First-principles data

crystal & space group & theory & remark & Pugh's ductility index (B/G) & speed of sound (longitudinal) [km s⁻¹] & shear wave velocity [km s⁻¹] & Debye velocity [km s⁻¹] & Debye temperature [K] & theoretical minimum κ$_L$ [W/m-K] \\
\hline
Fe5Ga & C2/m & r2SCAN & metallic, and in good metals electrons carry most of the heat & 1.97 & 5.82 & 3.20 & 3.57 & 465 & 1.3 \\